First-principles data

the learned potential PET-MAD, at its own relaxed structure and not DFT's gives SrC6H (R3m) an equilibrium volume V0 from a machine-learned potential of 10.52 A^3/atom, an E_f (MLIP) of -0.184 eV/atom and a machine-learning force field (MLFF) energy above rival phases of -16 meV atom⁻¹. the learned potential PET-MAD, at its own relaxed structure and not DFT's predicts that CaZn2O3 (Cmc21) has an equilibrium volume V0 from a machine-learned potential of 13.28 A^3/atom, an E_f (MLIP) of -2.205 eV/atom and a machine-learning force field (MLFF) energy above rival phases of 40 meV atom⁻¹.